DD-RSH-CAM predicts that MgZn4SeTe4 [No. 160] (pressure: 4 GPa) has a calculated E_g (direct) of 2.230 eV.
hybrid DFT (HSE06) predicts that Sc2InN3 [No. 63] has a calculated E_g (direct) of 2.045 eV.
B3PW91 gives In5As2Sb3 [No. 44] a calculated E_g (direct) of 0.202 eV. When InAs0.4Sb0.6 (alloy, F-43m) is measured, the optical gap is 0.1 eV (298 K, approximate composition of gap minimum; may be raised by Moss-Burstein shift, optical absorption).
r2SCAN0 gives BiAsO4 [I41/a] (-0.5% biaxial strain in the (110) plane) a calculated E_g (direct) of 5.608 eV.